DFT results

## (011)-oriented InBiBa2S5 surface [Pnma, no. 62]
r²SCAN+rVV10 results
E_vac − E_VBM: 5.00 eV

## (001)-oriented TiZrGe surface [P4/nmm, no. 129]
r2SCAN results
remark: on (001), next to Zr
r2SCAN activation energy for CH4 dissociation from the gas phase: 0.74 eV
Ea(CH4* dissociation, r2SCAN): 0.93 eV
r2SCAN transition-state energy for CH4 dissociation: 0.74 eV
CH4 dissociated-state energy with the fragments next to each other (r2SCAN meta-GGA): -0.36 eV

## Ba2BiO6As [Cmc21, no. 36]
r2SCAN results
atomic volume: 18.9 Å3/atom

## (0001)-oriented GaCu6Ge surface [P-6m2, no. 187]
r2SCAN results
surface energy per unit area: 1.18 J/m²

## AlCo7 [Fm-3m, no. 225]
r2SCAN results
enthalpy of formation: -0.07 eV/atom

## (151)-oriented Dy4Ca6As6S3 surface [C2/m, no. 12]
r2SCAN results
remark: 4f levels left out
E_vac − E_VBM: 3.84 eV

## La9C48O8 [R-3m, no. 166]
r²SCAN+rVV10 results
modulus of rigidity: 75 GPa
Young's modulus of elasticity: 184 GPa

## Pb2Ac2O7 [Fd-3m]
r²SCAN+rVV10 results
bulk modulus B0: 142 GPa

## GaBeZn2NaSe5 [P212121, no. 19]
r2SCAN results
bulk modulus B0: 51 GPa

## KTeOF5 [P1, no. 1]
derived from HSE06, and from the study of self-trapping (r²SCAN+rVV10, with the carrier's self-interaction removed), with any spin-orbit correction results
calculated band gap (including any spin-orbit correction) minus the self-trapped hole level depth: 1.92 eV

## Th2Sc3CsS6 [R-3m, no. 166]
r2SCAN results
net magnetization: 0.00 μB per atom

## HfNiY2O6 [P21/c, no. 14]
r²SCAN+U results
bulk modulus B0: 174 GPa

## SnGe2Si2 [C2]
r²SCAN+rVV10 results
bulk modulus B0: 75 GPa

## Nb4TaCu15S20 [P-42m, no. 111], zirconium-on-niobium substitution
the study of a defect (r²SCAN, against HSE06's band edges) results
E_f(defect) at EF = (EV + EC)/2 for the most favorable chemical potentials: 0.71 eV

## RuO4 [I-43m, no. 217]
PBEsol results
bulk modulus B0: 3 GPa

## EuRhAsF [P4/nmm]
r2SCAN results
atomic volume: 17.6 Å3/atom

## Cs2Cu2TiGeS6 [C2]
r²SCAN+rVV10 results
modulus of rigidity: 11 GPa
Young's modulus of elasticity: 27 GPa

## WCu3La4O12 [P21/c, no. 14]
r²SCAN+U results
largest atom-resolved magnetic moment: 0.65 μB
spontaneous magnetization: 0.00 T
min(E_non-FM) − EFM: -64 meV per magnetic atom

## (010)-oriented RuLa3 surface [Pnma, no. 62]
r2SCAN results
workfunction: 2.62 eV

## (112)-oriented Mg5Y6Si4 surface [Immm, no. 71]
r2SCAN results
workfunction: 3.61 eV

## GaInLi2Si2Te2Se6 [P1, no. 1]
HSE06 results
calculated lowest direct bandgap: 2.79 eV
calculated band gap including spin-orbit coupling: 2.67 eV

## (11-22)-oriented Cr3Al2N6 surface [P6322, no. 182]
r2SCAN results
surface energy per unit area: 2.40 J/m²

## Sm4H4O21Se4 [P1, no. 1]
r²SCAN+rVV10 results
enthalpy of formation: -1.79 eV/atom

## (20-1)-oriented RhGa2ScO6 surface [P21/m, no. 11]
r2SCAN results
surface energy per unit area: 0.88 J/m²

## CsSbSe2 [C2/c, no. 15]
r2SCAN results
modulus of rigidity: 4 GPa
Young's modulus of elasticity: 10 GPa

## Au2WV2C2 [P63/mmc, no. 194]
r2SCAN results
atomic volume: 12.7 Å3/atom

## Nb7Sb [I4/mmm, no. 139]
r2SCAN results
bulk modulus B0: 170 GPa

## Be5CN2 [P63mc, no. 186]
G0W0 from r²SCAN results
calculated Eg^dir (G0W0+SOC): 5.64 eV
lowest direct bandgap relative to the fundamental bandgap (one-shot GW with spin-orbit interaction): 2.33 eV

## IrNb3B4 [Pmmm, no. 47]
LDA results
enthalpy of formation: -0.74 eV/atom

## LaGdSiO5 [P21/c]
PBEsol ΔSCF results
ΔE_Stokes(Ce³⁺): 0.54 eV

## ZnNa2GeO4 [Pna21, no. 33]
HSE06 results
calculated lowest direct bandgap: 4.53 eV

## Au4Ta3Ti6C6 [R-3m, no. 166]
r2SCAN results
enthalpy of formation: -0.78 eV/atom